Simulation summary

r²SCAN predicts that an In atom (bonded to 5 O at 2.13 to 2.20 Å) in amorphous In-Ga-O with In:Ga = 1:5 (defect-free, quenched sample 8) (remark: such values missed their lab check, which had only other elements; a learned potential made the glass) has a ¹¹⁵In nuclear quadrupole coupling constant (C_Q) of 235 MHz and a η (EFG) of 0.89. r2SCAN on HSE06 geometries predicts that a substitutional Si impurity at the Hf site complexed with a substitutional Si impurity at the Hf site in HfZrO$_4$ [Pc] (polar orthorhombic phase, Hf and Zr in alternate (001) planes, charge +1, spin 1/2, about C1 symmetry, nucleus: Zr with 7 O at 2.05 to 2.66 Å, 2.66 Å from the atom with the most spin) (remark: a lower, rearranged state exists) has a ⁹¹Zr quadrupole coupling constant C$_Q$ of -56.9 MHz and a spin density integrated over the atom's Voronoi cell of -0.003 electrons. r²SCAN predicts that a Zn atom (bonded to 4 O; 2.48 Å from the defect) at interstitial H (charge -1; as H on metal; nearest metals Zn at 1.8 Å, Zn at 1.8 Å, Zn at 2.5 Å, Zn at 2.7 Å and In at 3.0 Å) in amorphous In-Ga-Zn-O (In:Ga:Zn = 1:1:2) (remark: such values missed their lab check; a learned potential made the glass; usually not the lowest form at this charge) has a QCC C_Q for Zn-67 of -21.7 MHz and a η (EFG) of 0.84. RPBE//r2SCAN+rVV10 predicts that the reaction 1/2 Cl2(g) → Cl(surface) on rearranged bare (0001)-oriented beta-Si$_3$N$_4$ surface after adsorbing 9.3 × 10¹⁴ Cl atoms/cm² (1.50 nm² cell) (remark: not checked against measurements; a rebuilt layer, which a real surface needn't reach; its edge-sharing tetrahedra may be unusually reactive) has an avg. reaction energy, zero to current coverage of -1.23 eV and an average ΔE of reaction over the coverage range from 5.3 per nm² to the present coverage of -0.47 eV. PBE0-D3(BJ) on r2SCAN+rVV10 geometries predicts that one Cl2 molecule in amorphous SiO$_2$ with one OH group per six Si atoms (Si$_{36}$O$_{75}$H$_6$ model) (at one cell's lowest site, centred 3.23 Å from the nearest atom of the undisturbed glass, closest contact Cl to H 2.95 Å) (remark: not checked against measurements; the glass is a bond-switching model) has a gas insertion energy E$_{ins}$ (w.r.t. the free gas, negative for binding) of -0.58 eV. ωB97M-V/SMD//B3LYP-D4 predicts that the first transition state in the aqueous cleavage of the Si-O bond of Si(CH3)F2-OSiH3 (a cluster model of a low-k organosilicate) by HF with H3O⁺ (3 further explicit waters, etchant at 1 mol/L, its parts already together, associative path; at this point: Si-F forms and H transfer) has a Si–O(leaving group) Wiberg bond index of 0.70, a partial charge on the central Si from IAO population analysis of 1.90 e, an IAO charge q(O) of the leaving atom of -0.99 e and a Si-F Wiberg bond order (forming bond) of 0.20. DD-r2SCAN predicts that the Pt interstitial in alpha-Al$_2$O$_3$ [R-3c] (net spin 0 μB at charge 0 and 1 μB at charge -1, in a metastable form at charge 0) (remark: one charge is never the lowest (negative U); one vibration describes it poorly; from an extrapolated curve; such values missed their lab check) has a mean number of phonons emitted (Huang–Rhys factor) on relaxing in charge state -1 from the charge 0 geometry of 92. PBE0-D3(BJ)//ωB97X-D3(BJ) gives the gas-phase ligand exchange Pt(acac)2 + SiH(CH3)3 → PtH(acac) + Si(CH3)3(OC(CH3)(CHC(CH3)(O))) (acac: acetylacetonate) (remark: not checked against measurements) a H(TS) − ΣH(isolated starting reactants) at 298 K for step 1 of 2 on the singlet path of 99.2 kJ/mol. transition-state theory on r2SCAN+rVV10 predicts that a lone Mn adatom at a square-microfaceted A step on Os(0001) (remark: this method missed its lab check on barriers) has a per-path rate constant for adatom hopping on the terrace at 25 °C of 3.5e+09 s⁻¹, a per-path rate constant for adatom hopping on the terrace at 100 °C of 1.3e+10 s⁻¹ and a per-path rate constant for adatom hopping on the terrace at 250 °C of 5.8e+10 s⁻¹. HSE06 on r2SCAN geometries gives an O atom (bonded to 4 In; 2.84 Å from the defect) at interstitial H (charge -1; as H on metal; nearest metals In at 1.8 Å, In at 2.2 Å, In at 2.8 Å, Ga at 3.6 Å and In at 3.6 Å) in amorphous In-Ga-Zn-O (In:Ga:Zn = 3:1:1) (remark: such values missed their lab check; a learned potential made the glass; the structure isn't a minimum in HSE06; usually not the lowest form at this charge; includes a lasting rearrangement of the glass) a ¹⁷O quadrupolar coupling constant C_Q of 1.96 MHz. HSE06 predicts that a substitutional La impurity at the Hf site complexed with a substitutional La impurity at the Hf site in HfO$_2$ [Pca2$_1$] (charge -1, spin 1/2, about C1 symmetry, nucleus: Hf with 7 O at 2.03 to 2.23 Å, 2.23 Å from the atom with the most spin) (remark: this charge is never the stable one; the defect's images may have set the spin's place; the electron may be partly the host's own; the isotropic part lacks core polarization) has a ¹⁷⁷Hf A-tensor eigenvalue of smallest magnitude of -8.01 MHz, a hafnium-177 hyperfine interaction tensor eigenvalue with the middle absolute value of -8.64 MHz and a principal component of A(¹⁷⁷Hf) with the largest absolute value of -9.04 MHz. rev-vdW-DF2 with HSE06 band edges predicts that a substitutional vanadium impurity at the Ga site in luzonite-type Ga$_3$AlAs$_4$ (an ordered alloy, with the pure elements as reservoirs) (remark: not checked against measurements) has a midgap formation energy of 1.32 eV and a q minimizing the formation energy E$_f$(q) at E$_F$ = E$_g$/2 above the VBM of 0.00 e.